First-principles data

- B at the Σ3 (111)[1-10] symmetric tilt grain boundary (coherent twin) in fcc Cu, 1.51 solute atoms per nm²: r²SCAN (remark: this method missed its lab check; the solute's site lies off the boundary plane) E_seg at the most stable site (reference: most stable site in bulk Cu, negative = bound) 0.01 eV